Calculated properties

At the r2SCAN level, Co12CuPd3 (P-6m2, hexagonal) shows a calculated band gap of 0.0 eV.
According to PBEsol, ErFe2Si2(100) surface (I4/mmm, tetragonal) (5.8 Å thick film) has a calculated band gap of 0.0 eV.
According to HSE06, BaCo2Ga5(010) surface (Immm, orthorhombic) (17.2 Å thick film) has a calculated band gap of 0.0 eV.
According to r²SCAN+D3(BJ), a 2D sheet of SbGaTe3 (P2_1/m, monoclinic) (thickness of 2 layers) has a calculated band gap of 0.3 eV.
According to rev-vdW-DF2, a 2D sheet of FeCoPI (Pmm2, orthorhombic) (1 layer thick) has a calculated band gap of 0.0 eV.
According to PBEsol, BeCdHgTe3(010) surface (Cm, monoclinic) (6.5 Å thick film) has a calculated band gap of 1.4 eV.
According to HISS, K2NaIrH6(110) surface (Fm-3m, cubic) (11.3 Å thick film) has a calculated band gap of 3.8 eV.
According to rev-vdW-DF2, Bi4SeS3Cl4 (Pm, monoclinic) has a calculated band gap of 1.7 eV.